tetragonal RhPt4Cu3 [I4/mmm] by r2SCAN => mean atomic volume 14 Å3/atom
tetragonal LaMgGa2Al [I-4m2] by r2SCAN => mean atomic volume 21 Å3/atom
tetragonal Y2Cu2O2TeS [P4mm] by r2SCAN => mean atomic volume 17 Å3/atom
tetragonal LaRh2GeP [P4/nmm] by r2SCAN => mean atomic volume 18 Å3/atom
Rb3MgBr5 [I4/mcm] by r2SCAN+rVV10 => mean atomic volume 34 Å3/atom
monoclinic K2TiPo3 [C2/c] by r2SCAN+rVV10 => mean atomic volume 38 Å3/atom
tetragonal Sr2Pd7ZnP3 [I-4m2] by r2SCAN => mean atomic volume 17 Å3/atom
monoclinic KBeSnCl5 [C2/c] by r2SCAN+rVV10 => mean atomic volume 28 Å3/atom
monoclinic SrCuAs2O7 [P2_1/c] by r2SCAN+U => mean atomic volume 14 Å3/atom
rhombohedral Na4NdSm3Se8 [R-3m] by r2SCAN+rVV10 => mean atomic volume 26 Å3/atom
triclinic La2B4O9 [P-1] by r2SCAN => mean atomic volume 10 Å3/atom
CsK(H6TeO6)(SO4) [P21/c] by r2SCAN => mean atomic volume 13 Å3/atom